DFT results

[rev-vdW-DF2] inward diffusion of N at the Ru(0001) surface, 1.7 N atoms/nm², from its most stable site up to 2.15 Å deep to that 2.15 to 4.3 Å deep: zero-point-exclusive overall barrier height = 2.48 eV, zero-point energy correction to the barrier = -0.02 eV, kinetic prefactor (300 °C) = 8.1e+12 s⁻¹